First-principles data

formula  space group  method  result
Ti₃Na₂O₇  P2₁/m  r2SCAN  α_e 8.02; effective LO phonon energy ħω_LO 72 meV
Al₄InCuSe₈  C2  r2SCAN  α_e 0.517; electron-polaron binding energy E_b 17 meV; electron-polaron mass m_pol 0.25 m0; effective LO phonon energy ħω_LO 32 meV